First-principles data

Task: estimate the HSEsol result for C15 Fe2Y (Fd-3m, no. 227).
Answer: spin moment of yttrium 0.69 μ_B and spin moment of iron 2.92 μ_B
In experiments on it, the ordered moment is 1.77 μB (MgCu2 type, for Fe).

Q: What does vdW-DF-cx give for hcp Y?
A: The spin moment of yttrium is 0.00 μ_B.

Q: What does HSEsol give for Y2Fe14B (P42/mnm)?
A: The spin moment of yttrium is 0.48 μ_B, the spin moment of iron is 3.13 μ_B and the spin moment of boron is 0.31 μ_B.
Experiment gives it an ordered moment of 2.4 μB (for Fe, 4.2 K, 8j2 site, neutron diffraction).